Compound; Case; Theory; Remark; Result
single Ar atom inserted into amorphous Ti37Al27C36; in one cell, at the highest saddle of the easiest endless path, with nearby atoms Al 2.55, Al 2.60, Al 2.65, Al 2.85, Al 3.07, Al 3.11, Al 3.22, Ti 3.45, Ti 3.56 Å away, without zero-point energy; RPBE on rescaled r2SCAN geometries; "not checked against measurements; for H in metallic glasses such barriers are mostly above the measured ones; a learned potential made the glass"; permeation activation energy per atom relative to Ar gas 6.69 eV
single B atom inserted into amorphous TiSi; in one cell, at the highest saddle of the easiest endless path, with nearby atoms Si 1.93, Si 2.01, Ti 2.27, Ti 2.38, Ti 2.42, Ti 2.58, Ti 2.85 Å away, without zero-point energy; RPBE on rescaled r2SCAN geometries; "not checked against measurements; for H in metallic glasses such barriers are mostly above the measured ones; a learned potential made the glass"; "apparent activation energy of permeation per atom, α-rhombohedral B reference 1.30 eV; Ea for diffusion 1.99 eV"
single H atom inserted into amorphous W2C; mean over cells, without zero-point energy; r2SCAN; "not checked against measurements; for H in metallic glasses such barriers are mostly above the measured ones; a learned potential made the glass"; "Ea,perm (per atom, vs. H2 gas) 0.83 eV; Ea for diffusion 0.89 eV"
single Cl atom inserted into amorphous Al60Ti40; mean over cells, without zero-point energy; PBEsol on rescaled r2SCAN geometries; "not checked against measurements; the chain of hops may not join up in DFT; for H in metallic glasses such barriers are mostly above the measured ones; a learned potential made the glass"; Ea,perm (per atom, vs. Cl2 gas) 1.18 eV